DFT results

r2SCAN ΔSCF on r2SCAN+rVV10 geometries run on β-Si₃N₄(0001) (6.0 NH₂/nm², 6.0 NH/nm²), Hf atom (in C7H14HfN3; bonded to 3 N and 5 C, and to N of the surface) of the adsorbed product of the step N-Hf(C5H5)(NMe2)2* + N2H4 → N-Hf(C5H5)(NMe2)(NHNH2)* + HNMe2 (earlier: HfCp(NMe2)3 binds at N-H and loses NMe2 as HNMe2), θ = 0.67 nm⁻² (remark: not checked against measurements; the product may have lower forms; less sure for a transition metal in a compound) finished: core-level shift (CLS) of Hf 4f7/2 referenced to Hf with 3 N and 5 C bonded neighbors in the isolated HfCp(NMe2)3 molecule = -0.77 eV, initial-state part of the Hf 4f7/2 shift (relative to Hf bonded to 3 N and 5 C in gaseous HfCp(NMe2)3) = -0.04 eV, final-state (screening) part of the Hf 4f7/2 shift (relative to Hf bonded to 3 N and 5 C in gaseous HfCp(NMe2)3) = -0.73 eV